Computed values

According to r2SCAN ΔSCF on r2SCAN+rVV10 geometries, a surface Ti atom (bonded to 5 O, and to S of the adsorbate; 1.6 Å below the adsorbate-free surface's top heavy atom) beside intact adsorbed HexSH on hydroxylated anatase TiO2(001), with 4.7 terminal OH per nm² (coverage 0.78 per nm²) (remark: its lab check passed, but had no case like this; the real surface's full reconstruction is left out; less sure for a transition metal in a compound) has a core-level Ti 2p3/2 binding-energy shift (relative to the substrate's own line) of -0.18 eV, an initial-state part of the Ti 2p3/2 shift (relative to the substrate's own line) of -0.25 eV and a final-state (screening) part of the Ti 2p3/2 shift (relative to the substrate's own line) of 0.07 eV.
At the r2SCAN ΔSCF on r2SCAN+rVV10 geometries level, a surface Ti atom (bonded to 8 Si, and to Al of the adsorbate; level with the adsorbate-free surface's top heavy atom) beside reacted AlHMe2 (split into C2H6Al (on Si and Ti) and H (on Si and Ti)) on bare C54-TiSi2(001) (coverage 0.64 per nm²) (remark: its lab check passed, but had no case like this; the thin slab distorts; the surface is metastable, as it has a lower form; other products may be lower) shows a core-level Ti 2p3/2 binding-energy shift (relative to the substrate's own line) of 0.60 eV, an initial-state part of the Ti 2p3/2 shift (relative to the substrate's own line) of 0.98 eV and a final-state (screening) part of the Ti 2p3/2 shift (relative to the substrate's own line) of -0.38 eV.
At the PBEsol ΔSCF on r2SCAN+rVV10 geometries level, a surface Ti atom (bonded to 5 N, and to Cl of the adsorbate; 0.1 Å above the adsorbate-free surface's top heavy atom; one of 2 alike) beside reacted SOCl2 (split into OS (on Ti) and 2 × Cl (on Ti)) on clean (100) surface of TiN (θ = 0.86 nm⁻²) (remark: its lab check passed, but had no case like this; other products may be lower) shows a core-level Ti 2p3/2 binding-energy shift (relative to the substrate's own line) of 0.49 eV.
According to PBEsol ΔSCF on r2SCAN+rVV10 geometries, a Ti atom (in I3Ti; bonded to 3 I, and to 4 Si and 3 Co of the surface) of reacted TiI4 (split into I3Ti (on Co and Si) and I (on Co and Si)) on clean CoSi2(111) with the surface stacking sequence Si/Co/Si (θ = 0.91 nm⁻²) (remark: not checked against measurements; other products may be lower; less sure for a transition metal in a compound) has a core-level Ti 2p3/2 binding-energy shift (relative to Ti bonded to 4 I in gaseous titanium tetraiodide, after adding the adsorbate-free surface's work function) of -3.39 eV.